Simulation summary

triclinic Mg3Fe4V6O24 (space group P-1, No. 2); r2SCAN+U; largest local spin moment inside an integration sphere: 3.96 μB